Simulation summary

According to r2SCAN, ordered CoSi0.5Ge0.5 in C2/m ((2,2) superlattice) has a calculated band gap of 0.00 eV.
According to HSE06, NiPtAl4 in P4/mmm ((1,1) superlattice) has a density of states within about 0.4 eV of the Fermi level of 0.330 states/eV per atom.